DFT results

Calculations on a GaP(110) (F-43m)/GaSb(110) (F-43m) junction with r²SCAN+rVV10 yield a W_sep of 0.750 J/m^2, a shortest interfacial contact distance of 2.39 Å and an interfacial dipole shift of 0.403 eV.
With r²SCAN+rVV10, we obtain for P6/mmm YCo5(0001) on Pm-3m ScAl3(111) a W_sep of 4.25 J/m^2, a shortest interfacial contact distance of 2.45 Å and a work function of YCo5 minus that of ScAl3 of 0.0311 eV.
With r²SCAN+rVV10, we obtain for a HfO2(010) (Pbca)/Sb2Te3(0001) (R-3m) junction a W_sep of 0.393 J/m^2, a shortest interfacial contact distance of 2.89 Å and an interfacial dipole shift of 0.637 eV.
Calculations on Pm-3m HfIr3(110) on Fd-3m La2Hf2O7(110) with r²SCAN+rVV10 (remark: this method failed a lab check: work of separation) yield a W_sep of 1.52 J/m^2.